Calculated properties

| Formula | Symmetry | Case | Theory | Cell volume per atom [A^3/atom] |
|---|---|---|---|---|
| MgC2 | P42/mnm | - | r²SCAN+rVV10 | 13 |
| tetragonal Na₂ZnSnTe₄ | I-4, No. 82 | - | GAM | 39 |
| tetragonal Ti₂SiC | P4/mmm, No. 123 | uniaxial [100] strain of -0.5% | MS1 | 13 |
| monoclinic Hf₂ZrIr₆Pt₃ | C2/m, No. 12 | ε_biax = +0.75% in the (001) plane | PBEsol | 15 |
| orthorhombic Y₂Au₂Sn | Immm, No. 71 | - | MACE-MPA-0 (machine-learned potential) | 24 |
| AlB2As3 | I-4m2 | - | PET-OMAD-S (machine-learned potential) | 16 |
| hexagonal ZnO | P6₃mc, No. 186 | ε_biax = +1% in the (11-20) plane | Tersoff (force field) | 12 |
| orthorhombic TiRuAl₄ | Amm2, No. 38 | - | r²SCAN | 15 |